DFT results

When a random alloy of Sn0.233La0.767Te (space group Fm-3m) is calculated with r2SCAN+rVV10 (remark: The cell didn't keep the structure that is given, since its atoms moved up to 1.5 Å from their sites, so its values are those of a distorted form), the formation energy is -1.5 eV/atom. When a (1 1 $\bar{1}$)-oriented Sn$_3$(P$_2$O$_7$)$_2$ surface (space group P2$_1$/c, no. 14) (top layer O, then SnO, P and SnO) is calculated with r²SCAN, the surface energy is 0.2 J/m2. When a (10$\bar{1}$0)-oriented LaSiBO$_5$ stillwellite surface (space group P3$_1$, no. 144) (top layer O, then O, LaSi (out of LaSiO) and O, from the bulk band edges) is calculated with r²SCAN, the electron affinity is 2.2 eV. We ran r2SCAN on a learned potential's paths on O migration by the vacancy mechanism in geikielite (MgTiO3) (space group R-3) (charge: -2, path: the easiest that leads in all three directions) and found that its migration barrier in all three directions is 1.35 eV. When a (1 0 0)-oriented YMn2O5 surface (space group Pbam, no. 55) (O termination above O and Y and, on the other side, 2 O termination above Y) is calculated with r2SCAN+U, the mean surface energy is 1.22 J/m² and the mean tensile surface stress averaged over directions is -1.3 N/m. When a (0 0 1)-oriented BiZn$_2$VO$_6$ surface (space group P$\bar{1}$, no. 2) (top layer O (out of VO$_2$), then VO (out of VO$_2$) and O) is calculated with r²SCAN, the tensile surface stress averaged over directions is 1.1 N/m. When a (0 1 1)-oriented ScPS$_4$ surface (space group P$\bar{1}$, no. 2) (top layer S, then S and Sc) is calculated with r2SCAN+rVV10, the filled surface states above valence top is 0.23 eV and the tensile surface stress averaged over directions is -0.2 N/m. When a (0 0 1)-oriented La$_6$P$_2$Te$_3$S surface (space group C2/m, no. 12) (top layer a half layer of S, then La) is calculated with r2SCAN+rVV10, the outer atoms move out from slab middle (S) is -0.25 Å. When a neutral In vacancy in Ba2BiInS5 (space group Cmc21) (In-rich) is calculated with r2SCAN+rVV10, the formation energy is 4.2 eV. When the (100) surface of In4Sb3As (space group P-43m) (ending in half a plane of SbAs over 2 In) is calculated with r2SCAN+rVV10, the outer atoms move out from slab middle (Sb) is 0.14 Å and the outer atoms move out from slab middle (As) is -0.07 Å. When a $\mathrm{N_{O}}$ center in minrecordite (CaZn(CO$_3$)$_2$) is calculated with r2SCAN with HSE06 band edges (remark: further charges may be stable), the unpaired electrons (charge 0) is 1 and the unpaired electrons (charge -1) is 0.00. We ran r²SCAN on a (1 0 0)-oriented Ba$_2$Ir$_3$O$_9$ surface (space group I23, no. 197) (top layer a half layer of Ba, then a half layer of O, a half layer of O, a half layer of Ba and IrO$_2$) and found that its work function is 3.1 eV.